Computed values

reaction Ru(CH2CHCHCH2)(PhEt)* → Ru(PhEt)* + CH2CHCHCH2* on Ru(0001) precovered with 1.3 PhEt per nm², 1.59 nm² cell, PhEt: ethylbenzene
functional: harmonic transition-state theory on r2SCAN+rVV10//rev-vdW-DF2
remark: the same calculation in rev-vdW-DF2 missed its lab check on clean surfaces' barriers; the barrier may be far too high, as the path may not begin at the reactant's lowest pose; DFT didn't follow the whole path; may be too fast, as any rise to the separated fragments isn't counted
log₁₀ of the reaction probability per gas-surface collision at 300 °C, without blocking by the layer: 0.0